According to r²SCAN+D3(BJ), BiIn3Te6 (P21/m) has a volume of 33.0 Å³ per atom.
According to PBEsol+DMFT, CdI2-type vanadium ditelluride has a largest lasting moment of a d shell in the paramagnet of 1.090 μB and a largest instantaneous moment of a d shell of 2.156 μB.
According to optB88-vdW, an atomically thin sheet of ZrSnSe4 (Pmn21) (thickness 1 layer) has a density of states within about 0.2 eV of the Fermi level of 0.251 states/eV per atom.
According to HISS, the (11-20) surface of MgCd2ZnS4 (R3m) (8.0 Å film) has an ionization energy of 7.14 eV.
According to DFT (r2SCAN), RaAg2SnSe4 (I222) has a formation energy of -0.86 eV per atom.
At the DFT-PBEsol level, MgCu2In(110) surface (Fm-3m) (thickness t = 6.6 Å) (remark: doubtful) shows a density of states within about 0.2 eV of the Fermi level of 0.413 states/eV per atom.
At the HSE12 level, neutral Vac_Ca in CaRhAsF (P4/nmm) (periodic cell with 32 atoms) shows a density of states within about 0.4 eV of the Fermi level of 0.227 states/eV per atom.
At the DFT-PBEsol level, Br_Te in La6RhTe2 (P-62m) (dopant: Br, 25%) shows a density of states within about 0.4 eV of the Fermi level of 0.969 states/eV per atom.
At the DFT (r2SCAN) level, Cu_Ag in KAgC2 (P4/mmm) (1 in every 8 substituted) shows a theoretical widest gap near the Fermi level of 2.360 eV and a theoretical gap between filled and empty levels of 2.360 eV.
At the HISS level, TaSn3S7Se (P3m1) shows a density of states within about 0.4 eV of the Fermi level of 0.142 states/eV per atom.
According to DFT-PBEsol, Ba3Ni2O6(101) surface (I4/mmm) (thickness t = 11.4 Å) has a density of states within about 0.2 eV of the Fermi level of 0.533 states/eV per atom, a spin polarisation near the Fermi level of 11.18 % and a largest spin moment on one atom of 0.709 μB.
According to r²SCAN+SOC, K_Sr (next to 1 Au and 2 Pd) in Sr8Pd5Au (I-4) (1 in every 16 substituted) has a density of states within about 0.4 eV of the Fermi level of 0.436 states/eV per atom.
According to DFT-PBEsol, CdHfN2 (P3m1) has a hole mass (harmonic mean over directions) of 0.354 m_e.
According to optB88-vdW, Y substituting for Pd in Pd2In3 (P-3m1) (16.7% Y) has a density of states within about 0.4 eV of the Fermi level of 0.417 states/eV per atom.
At the PET-MAD-S 1.6 (machine-learned potential) level, Mg4Pt2Ag (R-3m) shows a volume of 18.0 Å³ per atom.
At the TM level, HfZr2C3(10-10) surface (P-3m1) (thickness t = 14.2 Å) shows a density of states within about 0.2 eV of the Fermi level of 0.372 states/eV per atom.
At the rVV10 level, As substituting for Se (site 3 of 4) in NbWS2Se2 (P3m1) (1 in 16) shows a substitution energy of 1.48 eV.
According to hybrid DFT (HSE06), the (001) surface of YWN3 (C2/c) (8.7 Å film) has an electron affinity of 3.60 eV.
At the DFT-PBEsol level, Te_Zn in LiNbO3-type zinc metastannate (1 in every 8 substituted) shows a substitution energy of 4.47 eV.
According to rVV10, an atomically thin sheet of InGeS3 (P-31m) (2 ML) has a cleavage energy of 0.34 J/m².
At the SG4 level, neutral Zr_Zn in Zr4ZnO2 (P21/m) (periodic cell with 28 atoms) shows a density of states within about 0.4 eV of the Fermi level of 0.521 states/eV per atom.
According to PET-OMAD-S (machine-learned potential), ScAlGe (C2/m) has a bulk modulus of 88 GPa.
According to MVS, neutral Vac_Y (site 4 of 4) in yttrium aluminium monoclinic (YAM) (periodic cell with 60 atoms) has a net spin moment of the cell of 2.96 μB and a largest spin moment on one atom of 0.692 μB.
At the HSE03 level, CoCuAl(100) surface (P21/m) (thickness t = 7.7 Å) shows a magnetic moment of 0.60 μB per atom.